Simulation summary

Crystal & Symmetry & System & Functional & Density of states within about 0.4 eV of the Fermi energy [states/eV per atom] \\
\hline
Ti2ZnN & P63/mmc & Bi substituting for Ti, 6.25% Bi & OFR2 & 0.479 \\
Sn2Ir & Fm-3m, #225 & Pt(Ir) defect, 1/8 substitution & optB86b-vdW & 0.426 \\